formula  space group  theory  enthalpy of formation [eV/atom]
Au<sub>2</sub>CdSiS<sub>4</sub>  I-42m  HSE06  -0.4